DFT results

RbAgMg$_{2}$Sb$_{2}$ (#99) by r2SCAN (remark: doubtful: the cell and its end members may not have kept one structure) -> formation energy referenced to the P4/nmm phases of RbMgSb and AgMgSb 38.86 meV/atom